Simulation summary

Formula  Space group  System  Method  Remark  Result
Ba₂OsInO₆  Fm3̄m, No. 225  neutral In vacancy, 40-atom host supercell  GAM  not the ground state; doubtful: the moment doesn't fit the electron count, so bands are partly filled on this k-mesh  M_tot per cell 6.011 Bohr magnetons; max. atomic spin moment m_s 1.251 Bohr magnetons
CsF₂  I4/mmm, No. 139  -  HSE06  -  electronic density of states near the Fermi level (within about 0.2 eV) 0.470 states/eV per atom; average electron speed at the Fermi level 4.994 10⁵ m/s
Ta₃MoC₂  P3m1, No. 156  neutral interstitial C, 24-atom host supercell  v2-sregTM  -  electronic density of states near the Fermi level (within about 0.4 eV) 0.356 states/eV per atom
Mg₆AuGa  -  (100)-cut slab, approximately 7 Å in thickness, {110}-oriented with respect to the parent tetragonal axes  PBEsol  -  electronic density of states near the Fermi level (within about 0.2 eV) 0.384 states/eV per atom
Bi₂Ge₃O₉  P6₃/m, No. 176  Se incorporated on the Ge sublattice, 1 out of 6  PBEsol  -  substitution energy 3.64 eV
Zn2AlNO2  Cmc21  -  PBEsol  -  lowest zone-center optical phonon frequency (negative if imaginary) 111.6 cm-1
ordered InP₀.₂₅As₀.₇₅  Pmn2₁, No. 31  (100)-oriented surface, 10.7-Å-thick slab  PBEsol+D3  doubtful: it includes the strain energy of another functional's geometry  surface energy 0.74 J/m²
Sc4Rh2PdZn  R-3m  Zr substituting for Sc (next to 1 Pd, 4 Rh and 3 Zn), 1 in 16  PBEsol  -  electronic density of states near the Fermi level (within about 0.4 eV) 0.630 states/eV per atom